Computed values

At the DFT-LDA level, VRuCoNi (space group Pmmm) shows a N(E) within ~0.4 eV of EF of 1.050 states/eV per atom, an electron spin polarization in an energy window around EF of -3.51 % and a largest local magnetic moment (spin contribution) of 0.522 μB.

According to SevenNet-0 (machine-learned potential), potassium hexafluoroiridate(V) (space group #166) (remark: without LO-TO splitting) has a top zone-centre optical mode of 608 cm⁻¹.